{"formula": "clean Ir(111)", "case": "ordered monolayer of the carboxylic acid C13H26O2 (R-COOH → RCOO* + ½ H2, R = dodecyl), molecular coverage 4.49 nm⁻², 2 per periodic cell", "xc": "optB88-vdW on rev-vdW-DF2 geometries", "remark": "this kind of calculation missed its lab check; such changes were mostly too negative; noisy by about 0.05 eV", "work function difference (coated minus uncoated) [eV]": -1.96}